With r2SCAN+rVV10, we obtain for a 3-atom Cu cluster on bare monoclinic WO3(001) (lowest heaped or upright form) a closest Cu···Cu contact within the cluster of 2.26 Å, a nearest-neighbour distance to surface O of 1.83 Å, a Bader net charge on the supported cluster (positive = electron-deficient) of 0.86 e, a Σm_Hirshfeld over the cluster atoms (spin only) of 0.0 Bohr magnetons and an adhesion energy relative to the free cluster frozen in its supported geometry (positive = bound) of 4.65 eV.